First-principles data

B at the Σ7 (0001) twist grain boundary in hcp Ru, most stable interstitial site, one solute atom per 1.33 nm²
functional: DFT-r2SCAN
remark: this method missed its lab check
ΔE$_{seg}$ from a bulk Ru interstitial site (negative = attractive): -1.34 eV